Calculated properties

r2SCAN+rVV10 run on a free-standing (011) film of 8 cation layers cut from polar orthorhombic (Pca21) Hf0.5Zr0.5O2, polar axis c, Hf and Zr in alternate planes, with 1 × (F⁻ added on the positive face and H⁺ added on the negative face) per 37 Å² cell (remark: not checked against measurements) finished: cation interlayer distance d_7,8, counted from the positive polar face = 1.608 Å